Task: estimate the r2SCAN result for the Ti_Al substitutional defect at the Al3Sc(111)/Ru(0001) coincidence-lattice interface (in place of the most compressed Al, solute density 1 per 0.87 nm², commensurate at 3:13 surface cells, rotated through 16.1°, Ru lattice strained by 2.7% and 2.7%) (remark: not checked against measurements; an idealized interface, with no sites tried inside the Ru).
Answer: energy of the segregated solute minus that of the solute on a substitutional site in bulk Al3Sc -0.34 eV

Task: estimate the PBEsol result for substitutional Cu on the Al sublattice at the Al3Sc(111)/N-terminated wurtzite AlN(000-1) coincidence interface (A = 1.16 nm² per solute, coincidence lattice of 4:13 surface meshes, azimuthal rotation 13.9°, AlN strained by 3.2% and 3.2%) (remark: not checked against measurements; an idealized interface, with no sites tried inside the AlN).
Answer: min E_seg vs. substitutional solute in bulk Al3Sc (E_seg < 0: segregation favored) -0.15 eV

Q: What does r2SCAN give for cobalt on Sc sites in the Al3Sc(111) / Ti-terminated TiN(111) coincidence interface (A = 0.87 nm² per solute, coincidence lattice of 1:4 surface meshes, azimuthal rotation 0°, TiN strained by -3.4% and -3.4%) (remark: not checked against measurements; an idealized interface, with no sites tried inside the TiN)?
A: The min E_seg vs. substitutional solute in bulk Al3Sc (E_seg < 0: segregation favored) is -1.14 eV.

Task: estimate the r2SCAN result for Ni substituting for Sc at the Σ5 (310)[001] symmetric tilt grain boundary in L12 Al3Sc (substituting on the most compressed Sc site, one solute atom per 1.06 nm²) (remark: not checked against measurements).
Answer: energy of the segregated solute minus that of the solute on a substitutional site in bulk Al3Sc -0.01 eV

Q: What does r2SCAN give for Ti substituting for Sc at the coincidence interface of Al3Sc(111) with Si-terminated 3C-SiC(111) (substituting on the most open Sc site, one solute atom per 1.16 nm², matched at 4:13 surface cells, rotated by 13.9°, SiC strained by 4.1% and 4.1%) (remark: not checked against measurements; an idealized interface, with no sites tried inside the SiC)?
A: The energy of the segregated solute minus that of the solute on a substitutional site in bulk Al3Sc is 0.10 eV.